First-principles data

Within r²SCAN, the (110) surface of Sc5Rh4Sn in P4/mmm (4.4 Å film) is found to have a surface energy of 1.43 J/m^2. Within MACE-MPA-0 (machine-learned potential), Hf<sub>3</sub>ZrIn<sub>3</sub> (0001) in P6<sub>3</sub>/m, no. 176 (t<sub>film</sub> = 5.0 Å) is found to have a surface energy of 0.98 J/m^2. Within SevenNet-0 (machine-learned potential), Sr<sub>3</sub>SeTe<sub>2</sub> (010) in Immm, no. 71 (t<sub>film</sub> = 13.0 Å) is found to have a surface energy of 0.24 J/m^2. Mg<sub>6</sub>RhBi<sub>2</sub> (10-10) in P-62m, no. 189 (t<sub>film</sub> = 21.1 Å) was studied in PBEsol, where its surface energy equals 0.51 J/m^2.